Task: estimate the DFT (r2SCAN) result for GaTaP [P-62m, #189] (+1.5% [0001] uniaxial strain).
Answer: density of states within about 0.2 eV of the Fermi level 0.446 states/eV per atom

Q: What does DFT-PBEsol give for Al5MoTi2 [Pmm2, #25]?
A: The density is 4.416 g/cm³, the mean distance to the nearest neighbour is 2.696 Å, the lattice constant a is 3.812 Å, the lattice constant b is 4.051 Å, the lattice constant c is 7.952 Å and the mean distance from the Mo site to its 12 nearest neighbours is 2.776 Å.